{"compound": "Ba2TiNbO6", "space_group": "P4/mmm", "method": "MACE-MPA-0 (machine-learned potential)", "remark": "without LO-TO splitting", "highest phonon wavenumber at q = 0 (without LO–TO splitting) [1/cm]": 463}
{"compound": "Zr3NbC4", "space_group": "R-3m", "system": "+2% biaxial strain in the (0001) plane", "method": "DFT (r2SCAN)", "D(E) averaged from about 0.2 eV below to about 0.2 eV above EF [states/eV per atom]": 0.256, "elastic strain energy [meV/atom]": 15.90, "mean biaxial stress (tension positive) [GPa]": 10.03}